Calculated properties

## 3C-GaP, Be substituting for Ga (Be_Ga), -1 charge state, Td symmetry
RPBE at r²SCAN's lattice results
mean distance from Be to 4 P neighbours (for the defect's Be, 64-site cell, one k-point): 2.191 Å